{"compound": "substitutional Ti on the Zr site in amorphous Ru50Zr50", "system": "averaged over the different sites", "method": "RPBE on r2SCAN geometries", "remark": "the same calculation in r2SCAN missed its lab check; a learned potential made the glass; only 1 site gave a value; sites were chosen for an easy hop of the host's atom", "ΔEa vs Zr self-diffusion, vacancy hop (barrier difference − binding) [eV]": 0.17}